First-principles data

N12 gives monoclinic CuAgGeS2Te (space group Cm, No. 8) (under biaxial strain of +3% in the (010) plane, other dimensions fixed) a strain-induced change in total energy of 14.60 meV atom⁻¹ and a mean biaxial stress (tension positive) of 3.521 GPa.
r2SCAN gives tetragonal LaPdGe2Si (space group I4mm, No. 107) (-2% isotropic strain within the (100) plane) (remark: doubtful) a strain-induced change in total energy of 6.371 meV atom⁻¹.
MACE-MPA-0 (machine-learned potential) gives rhombohedral Sn6Si3Ge (space group R3m, No. 160) (uniaxial strain ε = +1% along [11-20]) a strain-induced change in total energy of 0.426 meV atom⁻¹ and a uniaxial tensile stress (negative in compression) of 0.469 GPa.
PBEsol gives tetragonal Li5PS (space group P4/mmm, No. 123) (uniaxial strain ε = +1.6% along [001]) a strain-induced change in total energy of 0.659 meV atom⁻¹ and a uniaxial tensile stress (negative in compression) of 0.954 GPa.
PET-OMat-S (machine-learned potential) gives rhombohedral Mg6SeTe5 (space group R3, No. 146) (+3% isotropic strain within the (10-10) plane) a strain-induced change in total energy of 10.68 meV atom⁻¹ and a mean biaxial stress (tension positive) of 1.700 GPa.
SevenNet-0 (machine-learned potential) predicts that tetragonal Ga6P2As3Sb (space group P-4m2, No. 115) (+2% isotropic strain within the (001) plane) has a strain-induced change in total energy of 4.889 meV atom⁻¹ and a mean biaxial stress (tension positive) of 1.649 GPa.
r2SCAN gives cubic Be3ZnSe4 (space group P-43m, No. 215) (+0.5% isotropic strain within the (110) plane) a strain-induced change in total energy of 0.439 meV atom⁻¹ and a mean biaxial stress (tension positive) of 0.825 GPa.
CHGNet 0.3.0 (machine-learned potential) gives Y2ZnIn (space group Fm-3m) (+1% biaxial strain in the (110) plane) a strain-induced change in total energy of 0.586 meV atom⁻¹ and a mean biaxial stress (tension positive) of 0.355 GPa.
PET-OMAD-S (machine-learned potential) gives Ta2NbWRu2 (space group Cmmm) (-1.5% uniaxial strain along [001]) a strain-induced change in total energy of 2.605 meV atom⁻¹ and a uniaxial tensile stress (negative in compression) of -3.494 GPa.
PET-MAD-S 1.6 (machine-learned potential) predicts that tetragonal In2Al2P3As (space group P-4m2, No. 115) (+3% [110] uniaxial strain, lateral dimensions fixed) has a strain-induced change in total energy of 6.839 meV atom⁻¹ and a uniaxial tensile stress (negative in compression) of 3.051 GPa.
PET-OMat-S (machine-learned potential) gives orthorhombic MnCo2Sn3 (space group Cmmm, No. 65) (under biaxial strain of +2% in the (100) plane, other dimensions fixed) a strain-induced change in total energy of 10.74 meV atom⁻¹ and a mean biaxial stress (tension positive) of 4.543 GPa.
r2SCAN+D3(BJ)-ATM gives monoclinic Hg3ZnTe4 (space group Pm, No. 6) (uniaxial strain ε = -3.6% along [100]) a strain-induced change in total energy of 8.675 meV atom⁻¹ and a uniaxial tensile stress (negative in compression) of -2.319 GPa.